Calculated properties

| Formula | Symmetry | Method | Remark | ΔE_mix vs. P-6m2 Mn3Ga and P-6m2 Mn3In [meV/atom] |
|---|---|---|---|---|
| Mn9InGa2 | P-62m, #189 | PBE | doubtful: it includes the strain energy of another functional's geometry | 31.31 |